DFT results

rev-vdW-DF2 predicts that HN(CH$_{3}$)$_{2}$* → CH$_{3}$NHCH$_{2}$* + H* on Ru(10-11) has a C-H distance in the transition state (breaking bond) of 1.47 Å, a magnitude of the transition state's imaginary frequency (rigid slab) of 991 cm-1, a net Bader charge on the adsorbate in the transition state of -0.03 e and a zero-point correction to the forward barrier of -0.16 eV.
optB88-vdW//rev-vdW-DF2 predicts that SiCl$_{3}$I adsorbed on Ni-terminated δ-Ni$_{2}$Si(100) (axes b < a < c) (remark: the same calculation in rev-vdW-DF2 missed its lab check on binding energies) has a harmonic free energy of adsorption at 10 Pa (200 °C) of -0.03 eV, a harmonic free energy of adsorption at 10 Pa (300 °C) of 0.23 eV and a harmonic free energy of adsorption at 10 Pa (400 °C) of 0.49 eV.
RPBE//rev-vdW-DF2 gives CH$_{4}$(a) → CH$_{3}$(a) + H(a) on the Si-terminated (110) face of Mo$_{3}$Si (remark: the barrier may be too low, as DFT didn't follow the whole path) an activation barrier from the adsorbed reactant of 1.31 eV and an energy of the transition state relative to the gas-phase reactant of 1.39 eV.
HSE06 (relaxed in HSE06) + transition-state theory with r2SCAN prefactors predicts that interstitial H in amorphous Ga2O3 (180-atom sample no. 7) (remark: a learned potential made the glass; the activation energy is too high, to judge by measurements) has a log10 of the defect's diffusivity in cm²/s (charge +1, at 100 °C) of -17.7, a log10 of the defect's diffusivity in cm²/s (charge +1, at 200 °C) of -14.4, a log10 of the defect's diffusivity in cm²/s (charge +1, at 300 °C) of -12.2 and a log10 of the defect's diffusivity in cm²/s (charge +1, at 400 °C) of -10.7.
HSE06 on r2SCAN geometries predicts that a Ga atom (bonded to 5 O at 1.84 to 2.13 Å) in a-In-Ga-O (cation ratio In:Ga = 3:1) (melt-quench model no. 2, without defects) (remark: such values missed their lab check; a learned potential made the glass) has a quadrupole coupling C_Q of ⁷¹Ga of -15.1 MHz.
DFT-HSE06 predicts that the $\mathrm{Au_{i}}$ defect in monoclinic hafnium oxide (net spin moment: 0 μB for charge +3, 1 μB for charge +2) (remark: one charge is never the lowest (negative U)) has a transition level above valence band (+3/+2) of 2.17 eV and a transition level below conduction band (+3/+2) of 3.55 eV.
r2SCAN+rVV10 gives the reaction Cu* + 2 HCl(g) + 2 pyridine(g) → CuCl2(py)2(g) + H2(g) (py = pyridine) at the added Cu atom (originally bonded to 3 Cu) on Cu(111) with one atom added on the surface (surface unit cell of 1.37 nm²) (remark: not checked against measurements) an overall reaction energy per atom removed of -1.85 eV.
RPBE gives CH$_{3}$ adsorbed at the bare (100) facet of TiN (molecular adsorption, coverage 0.86 nm⁻²) a shortest bond from adsorbate C to surface Ti of 2.21 Å.
r2SCAN on HSE06 geometries predicts that the $\mathrm{F_{i}}$ defect in IGZO [P2/m] (Ga and Zn ordered in rows, charge +2, spin 3/2, about Cs symmetry, nucleus: In with 6 O at 2.14 to 2.25 Å, 6.61 Å from the atom with the most spin, mean of 2 alike) (remark: the sign means little, as η is near 1) has a quadrupole coupling eQVzz/h of ¹¹⁵In of 137 MHz.
r2SCAN-D4//ωB97X-D3(BJ) predicts that the gas-phase ion-pair formation e⁻ + HfF2(NH3) → HfF2⁻ + NH3⁺ + e⁻ (remark: not checked against measurements; the spin-orbit correction may lower a closed shell slightly too much) has a thermochemical threshold energy at 0 K of 10.06 eV.
DFT-HSE06 predicts that molecular O$_{2}$ at an interstitial site in a-In-Zn-O (In:Zn atomic ratio 1:1) (void-adjacent site where it sits as triplet O$_{2}$ in charge state 0, neither O bonded to a metal) (remark: a learned potential made the glass; not checked against measurements, and a related check on crystals missed; one site in one model) has an effective correlation energy U of -0.24 eV.
r2SCAN + a Boltzmann size-effect model gives ZrCo$_{2}$Si$_{2}$ [I4/mmm] (J ⟂ [1-10] within the (110) surface plane, single crystal, Fuchs-Sondheimer-type diffuse surfaces with p = 0) (remark: not checked against measurements; its bulk resistivity comes from a calculation that missed its lab check) a thin-film resistivity at 295 K (5 nm thick) of 14.0 μΩ cm, a thin-film resistivity at 295 K (10 nm thick) of 10.9 μΩ cm and a thin-film resistivity at 295 K (20 nm thick) of 9.20 μΩ cm.
DFT-r2SCAN predicts that a suspended 0.44 nm diameter [2-1-10]-oriented nanowire of osmium [P6$_{3}$/mmc] (3 atoms per period) has a share of the bulk's bonds lost in the ideal cut (bonds of up to 3.21 Å) of 56 % and a share of undercoordinated atoms in the ideal cut of 100 %.
harmonic transition-state theory on RPBE//rev-vdW-DF2 gives the reaction AlCl2* → AlCl* + Cl* on W(110) (remark: a pose with a barely broken bond is lower) a log10 of the forward rate constant in s⁻¹ (200 °C) of 13.0, a log10 of the forward rate constant in s⁻¹ (300 °C) of 13.1 and a log10 of the forward rate constant in s⁻¹ (400 °C) of 13.1.
PBEsol (partly with r2SCAN force constants) + T-matrix and Boltzmann transport gives the $\mathrm{Ge_{Al}}$ defect in zinc-blende aluminum antimonide (charge state +1, free-carrier scattering neglected) (remark: the same calculation in r2SCAN missed its lab check on dopants that give free carriers; the defect's scattering is probably a little low) a lattice thermal conductivity at 300 K (1e17 defects/cm³) of 40.8 W/(m K), a lattice thermal conductivity at 300 K (1e18 defects/cm³) of 40.6 W/(m K), a lattice thermal conductivity at 300 K (1e19 defects/cm³) of 39.5 W/(m K), a lattice thermal conductivity at 300 K (1e20 defects/cm³) of 32.0 W/(m K) and a lattice thermal conductivity at 300 K (1e21 defects/cm³) of 16.2 W/(m K).
r2SCAN with semicore states gives a Ga atom (bonded to 4 O at 1.82 to 1.89 Å) (the lower in coupling of 2 such) in amorphous In-Ga-Zn-O (In:Ga:Zn = 2:2:1) (melt-quench model no. 4, without defects) (remark: such values missed their lab check; a learned potential made the glass) a quadrupole coupling C_Q of ⁷¹Ga of 10.8 MHz.
RPBE//rev-vdW-DF2 predicts that CH$_{3}$C(C)CH$_{3}$* → CH$_{3}$C(C)CH$_{2}$* + H* on Ir(111) has an activation barrier from the adsorbed reactant of 0.89 eV.
r2SCAN-D4/SMD//B3LYP-D4 predicts that the aqueous cleavage of the Si-O bond of Si(OSiH3)(OH)2-OSiH3 (a cluster model of SiO2) by HCl (3 further explicit waters, etchant at 1 mol/L, its parts already together, associative path) (remark: this method missed its lab check; in ωB97M-V/SMD it lies below a neighboring minimum, so is no barrier from that side) has a Gibbs energy of the first transition state relative to the separated reactants (Si-Cl forms and 2 H transfers, 25 °C) of 84.0 kJ/mol.
transition-state theory on PBE0-D3(BJ) gives the gas-phase reaction Bi(OMe)3 + NH3 → Bi(NH2)(OMe)2 + MeOH (remark: not checked against measurements; the saddle lies below the separated products; the barrier from the reactants' complex may be much higher) a log10 of the rate per molecule in s⁻¹ under 100 Pa of the co-reactant (200 °C) of -0.3, a log10 of the rate per molecule in s⁻¹ under 100 Pa of the co-reactant (300 °C) of 0.2 and a log10 of the rate per molecule in s⁻¹ under 100 Pa of the co-reactant (400 °C) of 0.5.
ωB97M-V//ωB97X-D3(BJ) predicts that the gas-phase dissociation BMeI2 → BI2 + CH3 (remark: not checked against measurements) has a bond dissociation energy at 0 K of 4.48 eV.
DFT-r2SCAN predicts that an O atom (neighbours Ga at 1.87 Å (which has 4 O), Ga at 1.90 Å (4 O), Zn at 2.05 Å (4 O), Zn at 2.19 Å (4 O); H at 2.22 Å; 2.22 Å from the defect) at interstitial H (charge 0; as H on metal; nearest metals Zn at 1.8 Å, Zn at 1.8 Å, Ga at 2.4 Å, Ga at 2.7 Å and Zn at 3.0 Å) in amorphous In-Ga-Zn-O (In:Ga:Zn = 1:3:6) (remark: a learned potential made the glass; the structure isn't a minimum in HSE06; this form is never the stable one in HSE06) has an isotropic ¹⁷O hyperfine coupling of -39.4 MHz, a principal ¹⁷O hyperfine value (smallest in size) of -26.7 MHz, a principal ¹⁷O hyperfine value (middle in size) of -26.8 MHz and a principal ¹⁷O hyperfine value (largest in size) of -64.8 MHz.
r2SCAN+rVV10 gives the etch step (*Si)Si(OH)3 + H2O(g) → *SiH + Si(OH)4(g) (H2O breaking the last Si-Si back bond; once the site has reacted with 2 H2O) on H-covered Si(111) with one adatom bound to each topmost Si (1.15 nm² supercell) (remark: may include the relief of strain in an etched pit) a change in the cell's outward dipole (after the step, with any gaseous product gone, from the surface before the step) of -0.15 e Å.
DFT-r2SCAN predicts that aluminum [Fm-3m] (pulled along [111] under a steady isostatic pressure of 4 GPa, otherwise free to deform, stress and strain zeroed after pressurization) (remark: past the first instability in r2SCAN) has a true tensile stress (at 32.5% tensile strain) of 15.7 GPa.
PBEsol + Boltzmann transport with a constant mean free path gives Ni$_{5}$Al$_{3}$ [Cmmm] (r2SCAN cell and atomic positions, with b > a > c) (remark: the same calculation in r2SCAN missed its lab check) an apparent carrier density from the size of the mean Hall coefficient at 295 K of 2.22 ×10²² cm⁻³ and a Hall mobility at 295 K per nm of mean free path of 2.27 cm²/(V s).
DFT-HSE06 gives an interstitial O2 molecule in amorphous In-Ga oxide (In:Ga = 1:2) (at a site beside a void where it rests at charge 0 as a triplet O2 molecule, with O bonded to no metal, and O bonded to no metal) (remark: a learned potential made the glass; not checked against measurements, and a related check on crystals missed; one site in one model) a transition level below conduction band (0/-1) of 0.51 eV.
RPBE ΔSCF on r2SCAN+rVV10 geometries predicts that an O atom (in OH; bonded to H, and to Ta of the surface) of reacted H2O (split into OH (on Ta) and H (on N)) on clean, distorted cubic TaN(100) surface (adsorbate coverage of 0.65 per nm²) (remark: not checked against measurements; the thin slab distorts; the surface is metastable, as it has a lower form; the slab is probably too thin, so it may be 0.4 eV off; other products may be lower) has a core-level O 1s binding-energy shift (relative to O bonded to 2 H in gaseous H2O, after adding the adsorbate-free surface's work function) of -5.25 eV.
DFT (LDA) gives a 5-layer stack of WSe2 in AbA CaC BcB CaC AbA stacking (stacking order: bottom → top, anions: uppercase) (remark: not checked against measurements) a spacing between the facing atomic planes of layers 1 and 2 (from the bottom) of 3.079 Å, a spacing between the facing atomic planes of layers 2 and 3 (from the bottom) of 3.088 Å, a spacing between the facing atomic planes of layers 3 and 4 (from the bottom) of 3.088 Å and a spacing between the facing atomic planes of layers 4 and 5 (from the bottom) of 3.079 Å.
rev-vdW-DF2 gives the TS geometry for migration of atomic carbon into Rh(100) (C at 1.7 at./nm², between its strongest binding sites on the surface and within 2.15 Å below it) a height of C above the clean surface's top atoms of -0.75 Å, a distance from C to the nearest Rh of 1.81 Å and a Bader charge of C of -0.38 e.
DFT-r2SCAN predicts that the $\mathrm{Gd_{La}}$ defect in hexagonal lanthanum oxide has a unpaired electrons outside 4f shells (charge +2) of 0.0, a unpaired electrons outside 4f shells (charge 0) of 0.0 and a unpaired electrons outside 4f shells (charge -1) of 1.
RPBE//rev-vdW-DF2 predicts that cyclo[C(CC)CHCHCHCHCH](ads) + O(ads) → cyclo[C(CC)CCHCHCHCH](ads) + OH(ads) on Mo(111) has an activation barrier from the separately adsorbed reactants of 0.97 eV.
transition-state theory on RPBE//r2SCAN+rVV10 predicts that the reaction O-H* + O-AlMe2* → (O)2AlMe* + CH4 (later ligand exchange; following O-H* + AlMe3 → O-AlMe2* + CH4; the grafted Al is bonded to one O and one OH of the surface) on amorphous SiO$_{2}$ surface with an OH density of 4.1 nm⁻² (surface cell area 1.45 nm²) (remark: r2SCAN+rVV10 missed its lab check on barriers; a higher saddle may lie on the way; one patch of a glass that a learned potential made) has a log10 of the rate constant of crossing the barrier in s⁻¹ (100 °C) of 4.9, a log10 of the rate constant of crossing the barrier in s⁻¹ (200 °C) of 6.5, a log10 of the rate constant of crossing the barrier in s⁻¹ (300 °C) of 7.5 and a log10 of the rate constant of crossing the barrier in s⁻¹ (400 °C) of 8.2.
BEEF-vdW on rescaled rev-vdW-DF2 geometries gives the Al-terminated θ-CuAl$_{2}$(001) surface with one Al atom at 4.7 Å depth replaced by O (oxygen relaxes away from the ideal site) (remark: the same calculation in rev-vdW-DF2 missed its lab check on pure metals) a substitution energy (O taken from gaseous H2O minus H2, Al returned to solid Al) of -0.45 eV.